gas-phase ion-pair formation e⁻ + NbEtF4 → NbEtF3⁺ + F⁻ + e⁻ | ωB97M-V//ωB97X-D3(BJ) (remark: not checked against measurements) | thermochemical threshold at 0 K: 9.32 eV
the gas-phase dissociative ionization e⁻ + NbOBr3 → NbBr3 + O⁺ + 2 e⁻ | B2GP-PLYP-D3(BJ)//ωB97X-D3(BJ) (remark: not checked against measurements) | thermochemical threshold at 0 K: 21.43 eV
gas-phase dissociative electron attachment e⁻ + SnMeI3 → SnMeI2⁻ + I | CCSD(T)//ωB97X-D3(BJ) (remark: not checked against measurements) | thermochemical threshold at 0 K: -0.74 eV
gas-phase electron-impact dissociative ionization VH$_3$ + e⁻ → H⁺ + VH$_2$ + 2e⁻ | B2GP-PLYP-D3(BJ)//ωB97X-D3(BJ) (remark: not checked against measurements) | thermochemical threshold at 0 K: 15.70 eV
F⁻ + CF$_3$CF$_2$CHF⁺ ion-pair channel of gas-phase CF$_3$CF$_2$CHF$_2$ under electron impact, parent molecule: 1,1,1,2,2,3,3-heptafluoropropane | B2GP-PLYP-D3(BJ)//ωB97X-D3(BJ) (remark: not checked against measurements) | thermochemical threshold at 0 K: 11.10 eV
gas-phase dissociative electron attachment e⁻ + SeEtF → SeEt + F⁻ | PBE0-D3(BJ)//ωB97X-D3(BJ) (remark: not checked against measurements) | thermochemical threshold at 0 K: 0.18 eV
reaction Ge(OH)(g) + e⁻ → Ge(g) + OH⁺(g) + 2e⁻ | r2SCAN-D4//ωB97X-D3(BJ) (remark: not checked against measurements; an atom's spin-orbit lowering may be too small) | thermochemical threshold at 0 K: 17.22 eV
reaction ReO$_2$F$_2$(g) + e⁻ → ReO$_2$F⁻(g) + F(g) | r2SCAN-D4//ωB97X-D3(BJ) (remark: not checked against measurements) | thermochemical threshold at 0 K: 2.41 eV
e + CoFCl$_2$ → Cl + CoFCl+ + 2e (dissociative ionization, gas phase) | r2SCAN-D4//ωB97X-D3(BJ) (remark: not checked against measurements) | thermochemical threshold at 0 K: 12.82 eV
gas-phase dissociative ionization e⁻ + Al(acac)3 → Al(acac)2⁺ + acac + 2 e⁻, acac: acetylacetonato | PBE0-D3(BJ)//ωB97X-D3(BJ) (remark: not checked against measurements) | thermochemical threshold at 0 K: 8.91 eV
gas-phase DEA channel GeH$_3$(NCO) + e⁻ → GeH$_3$ + NCO⁻ | ωB97M-V//ωB97X-D3(BJ) (remark: not checked against measurements) | thermochemical threshold at 0 K: 0.65 eV
the gas-phase dissociative electron attachment e⁻ + SiH3(OMe) → SiH2(OMe) + H⁻ | CCSD(T)//ωB97X-D3(BJ) (remark: not checked against measurements) | thermochemical threshold at 0 K: 3.22 eV
gas-phase dissociative ionization e⁻ + InMe2(CH2Ph) → InMe2 + CH2Ph⁺ + 2 e⁻ | PBE0-D3(BJ)//ωB97X-D3(BJ) (remark: not checked against measurements) | thermochemical threshold at 0 K: 9.41 eV
gas-phase DEA reaction SiOF + e⁻ → SiF + O⁻ | r2SCAN-D4//ωB97X-D3(BJ) (remark: not checked against measurements) | thermochemical threshold at 0 K: 4.41 eV
gas-phase electron-impact dissociative ionization ZnCl(OCH$_2$CF$_3$) + e⁻ → Cl⁺ + Zn(OCH$_2$CF$_3$) + 2e⁻ | r2SCAN-D4//ωB97X-D3(BJ) (remark: not checked against measurements) | thermochemical threshold at 0 K: 17.44 eV
gas-phase dissociative electron attachment e⁻ + ZnMe2(PMe3) → ZnMe(PMe3) + CH3⁻ | PBE0-D3(BJ)//ωB97X-D3(BJ) (remark: not checked against measurements) | thermochemical threshold at 0 K: 3.09 eV